BLYP run on Ag2Au3In (C2) (remark: doubtful: it includes the strain energy of another functional's geometry) finished: mixing enthalpy with respect to R32 Ag5In and R32 Au5In = -44.13 meV per atom